Computed values

Q: What does r2SCAN shifted to the HSE06 gap give for Ba(N3)2 in P21/m?
A: The n_b(589 nm) is 1.56, the n (λ = 589 nm, E at 45° to a) is 2.03 and the index of refraction at 589 nm for light polarized 36° from the c-axis is 2.14.

Q: What does r2SCAN+U shifted to the HSE06 gap give for MnSnO₃ (manganese metastannate) in C2/c?
A: The index of refraction at 589 nm for light polarized 11° from the c-axis is 1.96, the n_b(589 nm) is 1.96 and the n (λ = 589 nm, E at 17° to a) is 1.99.

Q: What does r2SCAN shifted to the HSE06 gap give for CsKSiO₃ in P1̄?
A: The n (λ = 589 nm, E at 23° to a) is 1.61, the index of refraction at 589 nm for light polarized 44° from the c-axis is 1.62 and the principal refractive index at 589 nm approximately along b* is 1.63.

Task: estimate the r2SCAN shifted to the HSE06 gap result for Tm₂H₄Se in R3̄m.
Answer: refractive index for 589 nm light polarised normal to the c axis 3.14 and refractive index n_c at 589 nm 2.75

Q: What does r2SCAN+rVV10 shifted to the HSE06 gap give for Rb(NH₃)₂Br in C2/c?
A: The index of refraction at 589 nm for light polarized 54° from the c-axis is 1.60, the n_b(589 nm) is 1.61 and the n (λ = 589 nm, E at 17° to a) is 1.62.

Q: What does r2SCAN+U shifted to the HSE06 gap give for CoV3O8 in P1?
A: The index of refraction at 589 nm for light polarized 40° from the c-axis is 2.03, the refractive index n at 42° from [010] (λ = 589 nm) is 2.07 and the n (λ = 589 nm, E at 12° to a) is 2.08.

Q: What does r2SCAN+rVV10 shifted to the HSE06 gap give for Mg₂GeSe₄ in I4̄2m?
A: The refractive index for 589 nm light polarised normal to the c axis is 2.47 and the refractive index n_c at 589 nm is 2.38.

Q: What does r2SCAN+rVV10 shifted to the HSE06 gap give for C₉H₂₀Cl₂N₂O₅Pt in P1̄?
A: The index of refraction at 589 nm for light polarized 44° from the c-axis is 1.71, the index of refraction at 589 nm for light polarized 52° from the c-axis is 1.76 and the refractive index n at 33° from [010] (λ = 589 nm) is 1.77.